Simulation summary

Crystal  Symmetry  Theory  Bulk modulus K [GPa]
radium oxide  F-43m, no. 216  r2SCAN+rVV10  49
Cs4ZnSe3  P213, no. 198  r2SCAN+rVV10  19